Simulation summary

Li<sub>8</sub>Se<sub>3</sub>SO<sub>16</sub> (#3) by evGW0@PBEsol → theoretical band gap 7.63 eV
Ti<sub>5</sub>V (#38) by PET-OMat-S (machine-learned potential) → E<sub>f</sub> 0.07 eV per atom
La3Pt2Ge2 (Immm), on the lattice of La3Ni2Ge2 by vdW-DF-cx → DOS near E<sub>F</sub> (about ±0.2 eV) 0.679 states/eV per atom
stannite-type Cu<sub>2</sub>CdGeTe<sub>4</sub>, +1.2% biaxial strain in the (001) plane by SOGGA → E(ε) − E(0) 1.331 meV atom⁻¹, mean in-plane stress (negative in compression) 0.675 GPa